GeAsSe (Pnna), interstitial N | DD-RSH-CAM (remark: a lower state may be missing; a further charge may be stable; this method missed its lab check) | lowest stable net charge -1 e
reaction Ru(MeCp)2(g) + 31/2 O2(g) → Ru(s) + 12 CO2(g) + 7 H2O(g) | optB88-vdW//rev-vdW-DF2 (remark: this method missed its lab check, putting depositions too far uphill) | ZPE-uncorrected reaction energy (electronic energies only) -64.35 eV | Gibbs free energy of reaction at 200 °C and 1 bar partial pressure of each gas -65.34 eV | Gibbs free energy of reaction at 300 °C and 1 bar partial pressure of each gas -65.64 eV | Gibbs free energy of reaction at 400 °C and 1 bar partial pressure of each gas -65.94 eV
the reaction CHCHCHCH* → CHCHCCH* + H* on Si-terminated hexagonal MoSi2(10-11) | harmonic transition-state theory on optB88-vdW//rev-vdW-DF2 (remark: the same calculation in rev-vdW-DF2 missed its lab check on barriers) | log10 of the forward rate constant in s⁻¹ at 200 °C 5.3 | log10 of the forward rate constant in s⁻¹ at 300 °C 6.7 | log10 of the forward rate constant in s⁻¹ at 400 °C 7.8 | log10 of the reverse rate constant in s⁻¹ at 300 °C, per site at unit coverages 2.9
Zn-Si co-doped wurtzite AlN with 4.17% Zn and 4.17% Si on the cation sites, stress-free, one quasi-random Al44Zn2Si2N48 cell | r2SCAN+rVV10 | density 3.413 g/cm3 | ω_eff,⊥ of the polar phonons (⊥ c) 671 1/cm | effective IR-active phonon frequency for E ∥ c 618 1/cm
chain-C6 adsorbed on Si-terminated NiSi2(111), chain-C6: a chain of bare carbon atoms | RPBE//rev-vdW-DF2 (remark: the same calculation in rev-vdW-DF2 missed its lab check; the surface itself rearranges) | E_form using CH4 gas and H2 gas as references 13.84 eV
β-silicon nitride, Sn-on-Si substitution (Sn_Si), neutral, 1e20 defects/cm³, averaged over directions | PBEsol (partly with r2SCAN force constants) + T-matrix and Boltzmann transport (remark: the same calculation in r2SCAN missed its lab check; may not be converged in the phonon mesh; this method makes the pure crystal's conductivity far too high; a defect's relative effect may be much too large) | phonon thermal conductivity degradation (T = 300 K) 64 %
isolated neutral Ni–Ni diatomic system, lowest electronic state found, relative to the separate atoms | scalar-relativistic ωB97M-V (remark: not checked against measurements) | energy relative to the separated atoms at R = 0.6 Å 626.1 eV | energy relative to the separated atoms at R = 0.7 Å 355.3 eV | energy relative to the separated atoms at R = 0.8 Å 213.4 eV | energy relative to the separated atoms at R = 0.9 Å 127.7 eV | energy relative to the separated atoms at R = 1 Å 76.26 eV | energy relative to the separated atoms at R = 1.1 Å 45.46 eV
gas-phase reaction HfCp2Cl2 + cyclo[NHSiH2NHSiH2] → Hf(cyclo[NSiH2NHSiH2])CpCl2 + CpH, second reactant: a molecular model of a silazane ring of two Si; surface modeled: silicon nitride | transition-state theory with Eckart tunneling on ωB97M-V//ωB97X-D3(BJ) (remark: not checked against measurements; a structure keeps a stray imaginary mode) | log10(k∞/cm³ molecule⁻¹ s⁻¹) at 100 °C -32.2 | log10(k∞/cm³ molecule⁻¹ s⁻¹) at 200 °C -28.7 | log10(k∞/cm³ molecule⁻¹ s⁻¹) at 300 °C -26.4 | log10(k∞/cm³ molecule⁻¹ s⁻¹) at 400 °C -24.8
hydroxylated β-Ga2O3(010), with 5.8 terminal OH and 5.8 bridging OH per nm², reaction OH* + EtSH → SEt* + H2O (surface group's replacement), 1.37 nm² cell | transition-state theory on rev-vdW-DF2//r2SCAN+rVV10 (remark: not checked against measurements; the products lie above the transition state) | log10(rate/s⁻¹) per free site from the gas at 1 Torr, 100 °C 4.8 | log10(rate/s⁻¹) per free site from the gas at 1 Torr, 200 °C 3.9 | log10(rate/s⁻¹) per free site from the gas at 1 Torr, 300 °C 3.3 | log10(rate/s⁻¹) per free site from the gas at 1 Torr, 400 °C 2.9 | log10 k (s⁻¹) for barrier crossing from the adsorbed state, 100 °C 9.1 | log10 k (s⁻¹) for barrier crossing from the adsorbed state, 200 °C 9.9
bare Rh(111), Cl atom (in Cl2Si; bonded to Si, and to Rh of the surface; one of 2 alike) of reacted Si2Cl6 (split into 2 × Cl2Si (on Rh) and 2 × Cl (on Rh)), coverage 1.01 per nm² | RPBE ΔSCF on r2SCAN+rVV10 geometries (remark: not checked against measurements; other products may be lower) | Cl 2p3/2 binding energy plus the adsorbate-free surface's work function minus the 2p3/2 binding energy of Cl bonded to Si in gaseous Si2Cl6 -2.56 eV
amorphous SiO2 with 4.1 OH per nm², Ga atom (in C2H5Ga; bonded to C, and to 2 O of the surface) of the adsorbed product of the step O-H* + O-GaEt2* → (O)2GaEt* + C2H6 (earlier: GaEt3 binds at O-H and loses Et as C2H6), coverage 0.69 per nm² | r2SCAN ΔSCF on r2SCAN+rVV10 geometries (remark: not checked against measurements; one small patch, and a learned potential made the glass; the surface is metastable, as it has a lower form; the product may have lower forms) | core-level Ga 2p3/2 binding-energy shift (relative to Ga bonded to 3 C in gaseous GaEt3) 1.55 eV | initial-state part of the Ga 2p3/2 shift (relative to Ga bonded to 3 C in gaseous GaEt3) 1.61 eV | final-state (screening) part of the Ga 2p3/2 shift (relative to Ga bonded to 3 C in gaseous GaEt3) -0.06 eV
Nb,N-codoped monoclinic ZrO2 (P21/c) with Nb on 12.5% of cation sites and N on 6.25% of anion sites, stress-free, one quasi-random Zr28Nb4O60N4 cell | PBEsol (remark: not checked against measurements) | pseudocubic lattice parameter, shortest axis 5.108 Å | middle pseudocubic lattice parameter 5.183 Å | largest pseudocubic lattice parameter 5.291 Å